Calculated properties

| Crystal | Symmetry | Case | Functional | Remark | Formation energy [eV] |
|---|---|---|---|---|---|
| ordered YTa0.5Nb0.5Si | P-4m2, No. 115 | neutral native Nb interstitial, 24-atom cell, from the pure elements | SevenNet-l3i5 (machine-learned potential) | - | 3.55 |
| Mg4Au3Ge | P4/mmm, No. 123 | neutral Mg-on-Au antisite (next to 6 Au and 8 Mg), 32-atom cell, from the pure elements | PET-MAD-S 1.6 (machine-learned potential) | - | 0.92 |
| SrCu2GeS4 | P3221, No. 154 | neutral native S interstitial, 24-atom cell, from the pure elements | HSE | doubtful: it includes the strain energy of another functional's geometry | 1.88 |
| TiTaNb2N4 | P4mm, No. 99 | neutral Nb-on-Ti antisite, 32-atom cell, from the pure elements | PET-MAD-S 1.6 (machine-learned potential) | - | 1.34 |